Simulation summary

Q: What does r2SCAN+rVV10 give for adsorbed SiH₄ on Si(111):OH with every surface Si site bearing one OH (molecular adsorption, coverage 0.87 nm⁻²) (remark: not checked against measurements; an idealized termination)?
A: The E_ads (negative for stable adsorption) is -0.20 eV.

Task: estimate the CCSD(T)-corrected RPA+rSE//r2SCAN+rVV10 result for SiMe3Cl adsorbed on α-cristobalite SiO2(101) with 4.9 F per nm² (coverage 0.61 per nm², intact) (remark: not checked against measurements).
Answer: E_ads (negative for stable adsorption) -0.37 eV

Task: estimate the ωB97M-V//r2SCAN+rVV10 result for Si(OEt)4 adsorbed on amorphous Al2O3 with 7.2 F per nm² (molecular adsorption, coverage 0.45 nm⁻²) (remark: not checked against measurements; one small patch, and a learned potential made the glass; the surface is metastable, as it has a lower form).
Answer: E_ads (negative for stable adsorption) -2.33 eV

Q: What does rev-vdW-DF2//r2SCAN+rVV10 give for BF₃ on chlorinated monoclinic HfO₂(-111) with 2.3 terminal and 6.9 bridging Cl per nm² (molecular adsorption, coverage 0.76 nm⁻²) (remark: not checked against measurements)?
A: The E_ads (negative for stable adsorption) is -0.24 eV.